Simulation summary

crystal & space group & method & result \\
\hline
potassium lanthanum sulfide & R$\bar{3}$m & r²SCAN+rVV10 & effective mass of conduction electrons within the a–b plane 0.69 mₑ; electron effective mass along the c axis 0.70 mₑ \\
AuBr$_6$Cs & P$\bar{1}$ & r²SCAN+rVV10 & m$_e$* at 18° from b 0.71 mₑ; effective mass m$_n$* for electrons 17° away from [10$\bar{1}$] 1.4 mₑ; effective mass m$_n$* for electrons 32° away from [111] 11 mₑ \\
CaN$_6$Pa$_2$Sr$_3$ & C2/m & DFT-r2SCAN & electron effective mass along the c axis 0.44 mₑ; m$_e$* along b 0.50 mₑ; effective electron mass along a* 1.9 mₑ \\
Br$_6$PbRbTm & P312 & r²SCAN+rVV10 & effective mass of conduction electrons within the a–b plane 1.8 mₑ; electron effective mass along the c axis 2.7 mₑ \\
GeMg$_3$N$_4$Sr & Cm & DFT-r2SCAN & m$_e$* along b 0.20 mₑ; electron effective mass in a direction tilted 20 degrees from the c axis 0.29 mₑ; electron effective mass m* along a direction tilted 20° from the reciprocal axis a* 0.44 mₑ \\
IO$_3$ScSr$_2$ & P4/nmm & r²SCAN+rVV10 & effective mass of conduction electrons within the a–b plane 0.47 mₑ; electron effective mass along the c axis 3.3 mₑ \\
Li2CoCrS4 & C2/m & DFT-r2SCAN & m$_e$* along b 0.54 mₑ; electron effective mass m$_e$* at 4° from the (001) normal 0.75 mₑ; electron effective mass m$_e$* at 4° from a 2.0 mₑ \\
N$_2$NbOY & Pmc2$_1$ & DFT-r2SCAN & electron effective mass along the a axis 0.74 mₑ; electron effective mass along the c axis 1.1 mₑ; m$_e$* along b 1.1 mₑ \\